Calculated properties

Y3AgAu2In3 in P-62m
functional: DFT (r2SCAN)
In 5s orbital occupancy per atom: 1.2
mean energy of the filled indium 5s states measured from the Fermi level: -6.03 eV
In 5p orbital occupancy per atom: 2.5
mean energy of the filled indium 5p states measured from the Fermi level: -2.68 eV

C15H13NO7S in P-1
functional: r²SCAN+rVV10
energy offset between the first and second valence bands: 0.07 eV

Au2ZnSn in Pmmn, 119Sn Mössbauer resonance
functional: DFT (r2SCAN)
chemical isomer shift of tin relative to SnO2 or CaSnO3: 2.37 mm/s
quadrupolar splitting for Sn: -0.68 mm/s
Vzz at the Sn nucleus: 8.17 ×10²¹ V/m²
asymmetry parameter η of the Sn EFG tensor: 0.15

Cs2KAmBr6 in Fm-3m
functional: hybrid DFT (HSE06)
calculated direct gap Eg^dir: 2.79 eV

Zr2V4Ga3N3 in C2/c
functional: DFT (r2SCAN)
Zr 4d orbital occupancy per atom: 2.8
mean energy of the filled zirconium 4d states measured from the Fermi level: -3.07 eV
V 3d orbital occupancy per atom: 3.7
mean energy of the filled vanadium 3d states measured from the Fermi level: -2.38 eV
Ga 4s orbital occupancy per atom: 1.0
mean energy of the filled gallium 4s states measured from the Fermi level: -7.36 eV

V4Cr2Ga in R-3m
functional: DFT (r2SCAN)
average interband contribution to Im(ε) in the 800–2500 nm range: 43

CaCu3Ga2Ru2O12 in C2/m
functional: r²SCAN+U
Ru 4d orbital occupancy per atom: 5.6
Ru 4d-band center vs. VBM (occupied states): -4.35 eV
O 2p orbital occupancy per atom: 5.0
O 2p-band center vs. VBM (occupied states): -3.56 eV

BiInSe2 in R-3m
functional: r²SCAN+rVV10
ħω_p: 0.87 eV
root-mean-square Fermi velocity: 5.72 ×10⁵ m/s
ρλ: 388 ×10⁻¹⁶ Ω m²
minimum plasma energy ħω_p: 0.78 eV
largest principal plasma frequency: 0.91 eV
product of resistivity and electron mean free path along the most favourable axis: 363 ×10⁻¹⁶ Ω m²